{"formula": "GeS2 (amorphous)", "case": "one N2 molecule, at one cell's bottleneck, in a ring of 9 Ge and 9 S atoms, centred 2.42 Å from the nearest atom of the undisturbed glass, closest contact N to S 3.11 Å", "xc": "transition-state theory on r2SCAN+rVV10", "remark": "not checked against measurements; a learned potential made the glass; the energy may include a settling of the glass; uncertain by an order of magnitude or more; a real film may be far more permeable", "common logarithm of that cell's permeation coefficient in mol/(m s Pa) for a dilute gas at 25 °C": -20.0, "common logarithm of that cell's permeation coefficient in mol/(m s Pa) for a dilute gas at 200 °C": -17.8, "common logarithm of that cell's permeation coefficient in mol/(m s Pa) for a dilute gas at 400 °C": -16.7}